Computed values

optB88-vdW predicts that Sc3Pd2Al2Ga2 (#6) (remark: doubtful: it includes the strain energy of another functional's geometry) has an E_mix (ref. Sc3Pd2Ga4 and Sc3Pd2Al4, both P-6) of -18.39 meV atom⁻¹.